PCl3 (space group Pnma), scheme: MBD, parts: molecules | PBE+MBD | PBE+MBD volume per atom: 31.38 Å³ per atom | lattice energy E_latt at the PBE+MBD level: 31.8 kJ/mol